formula; space group; functional; volume [Å³/atom]
RhNi3La2; R-3m; r²SCAN; 16.8